With SevenNet-0 (machine-learned potential), we obtain for InCuNb$_4$ (space group No. 97) an E$_f$ of 0.2 eV/atom.
With HSE06 hybrid DFT, we obtain for ZnHfSc$_2$ (space group No. 123) an E$_f$ of -0.2 eV/atom.
With r2SCAN meta-GGA, we obtain for GaSc$_3$Ca$_2$Te$_8$ (space group No. 6) an E$_f$ of -1.2 eV/atom.
Calculations on CdLi$_2$SiSe$_2$Te$_2$ (space group No. 42) with DFT (PBEsol) yield an E$_f$ of -0.6 eV/atom.
Calculations on Ti6Nb3NiPd2 (space group Cmmm) with r²SCAN+rVV10 yield an E$_f$ of -0.3 eV/atom.
With rVV10, we obtain for Ir$_4$SeS$_3$F$_4$ (space group No. 160) an E$_f$ of -0.9 eV/atom.
Calculations on Al$_4$GaPSb$_4$ (space group No. 160) with r²SCAN+SOC yield an E$_f$ of -0.3 eV/atom.
With optPBE-vdW, we obtain for HfFe2Pd9 (space group P-3m1) (remark: not the ground state) an E$_f$ of -0.3 eV/atom.
With r²SCAN+rVV10, we obtain for NbAlMg$_2$O$_6$ (space group No. 225) an E$_f$ of -2.7 eV/atom.
Calculations on FeSr$_2$O$_2$Cl$_2$ (space group No. 139) with r²SCAN+rVV10 yield an E$_f$ of -2.5 eV/atom.
Calculations on Mn$_4$BC (space group No. 97) with MS-B86bl yield an E$_f$ of 0.0 eV/atom.
With MACE-MPA-0 (machine-learned potential), we obtain for BaSnO3 (space group Pnma) an E$_f$ of -2.2 eV/atom.
With r2SCAN meta-GGA, we obtain for Be$_3$CdSeTe$_3$ (space group No. 38) an E$_f$ of -0.5 eV/atom.
With LAK, we obtain for In4N3P (space group Pm) (remark: doubtful: it includes the strain energy of another functional's geometry) an E$_f$ of -0.1 eV/atom.
Calculations on CaMg2P2O8 (space group P-3) with mBEEF yield an E$_f$ of -3.1 eV/atom.
Calculations on SrBa$_2$TeS$_2$ (space group No. 8) with PBEsol+D3(BJ) (remark: doubtful: it includes the strain energy of another functional's geometry) yield an E$_f$ of -2.1 eV/atom.